Simulation summary

Formula & Space group & Functional & Result \\
\hline
Co3 O6 V1 & R3 & r²SCAN+U & heat of formation -1.60 eV/atom \\
Li3LaCrN3 & R-3 & r2SCAN meta-GGA & largest local moment 0.96 μ_B; saturation magnetic polarisation J$_s$ 0.00 T; energy by which FM order is favored over the best competing order -240 meV per magnetic atom \\